rVV10 run on TiSeTe [P63mc] finished: atomic volume = 26 Å³ per atom
PET-MAD-S 1.6+D3(BJ) (machine-learned potential) run on InGaTe3 [Cmc21], +1.5% uniaxial strain along [100] finished: atomic volume = 32 Å³ per atom
r2SCAN meta-GGA run on Hf3Zn2Ga [P-3m1] finished: atomic volume = 18 Å³ per atom
DFT (PBEsol) run on PdNi2AgSn2 [Cmmm] finished: atomic volume = 17 Å³ per atom
MACE-MPA-0 (machine-learned potential) run on ZnIn2SnO6 [R3], -1.2% uniaxial strain along [0001] finished: atomic volume = 12 Å³ per atom
DFT (PBEsol) run on HgZn3S3Te [R3m] finished: atomic volume = 23 Å³ per atom
rVV10 run on SrMgAl4 [P6/mmm], -2% uniaxial strain along [11-20] (remark: doubtful: the k-mesh, or the interpolation on it, may be too coarse) finished: atomic volume = 23 Å³ per atom
r2SCAN meta-GGA run on Ti4InN2S [P-6m2] finished: atomic volume = 13 Å³ per atom